Simulation summary

Calculations on Ta3HfC2As2 (#156) with GGA-PBE yield a D(E) averaged from about 0.2 eV below to about 0.2 eV above EF of 0.798 states/eV per atom.
With PET-MAD-S 1.6 (machine-learned potential), we obtain for CdBaF4 (#166) a lowest optical phonon frequency at Γ (imaginary shown as negative) of 50.55 cm-1.
Calculations on ZrHf2Se6 (#164) with PBE+D3(BJ) yield an a of 3.725 Å, a length of lattice vector c of 18.20 Å, a theoretical density of 7.000 g/cm³ and a mean nearest-neighbor separation of 2.675 Å.
Calculations on Ge5Si11 (Pm) with GLLB-SC yield an effective mass of electrons of 0.27 m_e.
Calculations on Ir2RuTiO8 (#35) (uniaxial strain ε = -0.8% along [010]) with SCAN yield a D(E) averaged from about 0.4 eV below to about 0.4 eV above EF of 0.448 states/eV per atom.
With MACE-MPA-0 (machine-learned potential), we obtain for MnCuRbN2 (#115) a lowest optical phonon frequency at Γ (imaginary shown as negative) of 44.38 cm-1.
With PW91, we obtain for VHf (#187) a calculated band gap of 0.00 eV.
Calculations on a sheet of NbSeTe (-1% biaxial strain in its plane) with GGA-PBEsol yield a work function φ of 5.06 eV.